First-principles data

Ca3SiO (space group Imma, no. 74) / MACE-MPA-0+D3(BJ) (machine-learned potential) / formation energy: -1.6 eV/atom
BiTe2 (space group C2/m, no. 12) / r2SCAN+D3(BJ) / formation energy: -0.2 eV/atom
Pt2ZnGa2 (space group P-3m1) / PET-MAD-S 1.6 (machine-learned potential) / formation energy: -0.7 eV/atom
BiSbS2I2 (space group Pmn21) / PET-OMat-S+D3(BJ) (machine-learned potential) / formation energy: -0.6 eV/atom
Ca4Se3 (space group R-3m) / DFT-HSE06 (remark: doubtful: it includes the strain energy of another functional's geometry) / formation energy: -1.9 eV/atom
CsAu2As (space group Cmcm, no. 63) / DFT-r2SCAN / formation energy: -0.5 eV/atom
LiSrP (space group Pnma, no. 62) / PET-OMAD-S (machine-learned potential) / formation energy: -1.0 eV/atom
Li2UN2 (space group P-3m1) / DFT-PBEsol / formation energy: -0.9 eV/atom
VGaO2 (space group R-3m, no. 166) / DFT-PBEsol / formation energy: -1.8 eV/atom
Mn6Co5Ge (space group Cmmm, no. 65) / DFT-PBEsol / formation energy: 0.0 eV/atom
Ti3Bi (space group I4/mcm, no. 140) / DFT (LDA) (remark: doubtful: it includes the strain energy of another functional's geometry) / formation energy: -0.1 eV/atom
Hf3ZrPd2 (space group P4mm, no. 99) / DFT-HSE06 (remark: doubtful: it includes the strain energy of another functional's geometry) / formation energy: -0.6 eV/atom
RhNbO4 (space group P2/c, no. 13) / DFT-r2SCAN / formation energy: -2.1 eV/atom
Hf2ZnC (space group Cmcm, no. 63) / DFT-PBEsol / formation energy: -0.7 eV/atom
Ag3Cu (space group P4/nmm) / DFT-HSE06 (remark: doubtful: it includes the strain energy of another functional's geometry) / formation energy: 0.0 eV/atom
Pb4CdS3Se2 (space group R3m, no. 160) / DFT (LDA) (remark: doubtful: it includes the strain energy of another functional's geometry) / formation energy: -0.5 eV/atom
Ba5Zn4Ga (space group P4/mmm, no. 123) / MACE-MPA-0 (machine-learned potential) / formation energy: -0.2 eV/atom
Si4C (space group I41/amd) / MACE-MPA-0 (machine-learned potential) (remark: doubtful: it relaxed to a cell whose proportions differ from the given one's by over 8%) / formation energy: 0.2 eV/atom
Sc3AlSe4Te2 (space group C2) / DFT-r2SCAN / formation energy: -1.5 eV/atom
Ru6CuRhAl16 (space group C2/m, no. 12) / optB86b-vdW (remark: doubtful: it includes the strain energy of another functional's geometry) / formation energy: -0.6 eV/atom
AgCdInSe3 (space group Cm, no. 8) / DFT-r2SCAN / formation energy: -0.6 eV/atom
AgCuS6 (space group C2/m, no. 12) / r2SCAN+D3(BJ) / formation energy: -0.1 eV/atom
BaCa2ZnSe4 (space group Cmcm, no. 63) / DFT-r2SCAN / formation energy: -1.9 eV/atom
BaSrCu2Si2 (space group P-3m1, no. 164) / SG4 (remark: doubtful: it includes the strain energy of another functional's geometry) / formation energy: -0.3 eV/atom
Pt3Pd2Zn4 (space group P-3m1, no. 164) / r2SCAN+rVV10+SOC (remark: doubtful: it includes the strain energy of another functional's geometry) / formation energy: -0.5 eV/atom
Fe2Co5Ni3 (space group P3m1, no. 156) / DFT (LDA) (remark: doubtful: it includes the strain energy of another functional's geometry) / formation energy: 0.0 eV/atom
Cs2AgPbBrCl5 (space group I4, no. 79) / SevenNet-0 (machine-learned potential) / formation energy: -1.4 eV/atom
Ti6Pb2O (space group P-3m1, no. 164) / vdW-DF2 (remark: doubtful: it includes the strain energy of another functional's geometry) / formation energy: -0.6 eV/atom
Ta3Al2 (space group P4/mbm, no. 127) / DFT (LDA) (remark: doubtful: it includes the strain energy of another functional's geometry) / formation energy: -0.2 eV/atom
Ru3Ir8 (space group C2/m, no. 12) / DFT-HSE06 (remark: doubtful: it includes the strain energy of another functional's geometry) / formation energy: 0.0 eV/atom
Ti3Cu2 (space group I4/mmm) / PET-MAD-S 1.6 (machine-learned potential) / formation energy: -0.1 eV/atom
Ba2AgB2S6 (space group C2/m) / DFT-r2SCAN / formation energy: -1.2 eV/atom